{"compound": "amorphous SiO2 functionalized with 4.1 Si-CH3 groups per square nanometer", "system": "reaction Ru(tmm)(CO)3 → RuC7H6O3(CH3)* (in which the surface's Si-C bond parts, with what it took from the surface in brackets; Ru(tmm)(CO)3 = tricarbonyl(trimethylenemethane)ruthenium), 10 Pa gas pressure, 1.45 nm² cell", "method": "transition-state theory on r2SCAN+rVV10", "remark": "this method missed its lab check on sticking probabilities; may include the release of crowding strain; one patch of a glass that a learned potential made; the saddle may be that of another motion; the slab may have a lower form; with estimated vibrations", "log10 of the prefactor of the reaction from the adsorbed state in s⁻¹ (250 °C)": 14.8, "log10 of the rate constant of the reaction from the adsorbed state in s⁻¹ (250 °C)": -19.0}